BaMg3Ge2 [C2/m], (100) surface, ending in Mg over Ge and Ba | r2SCAN | work function 3.1 eV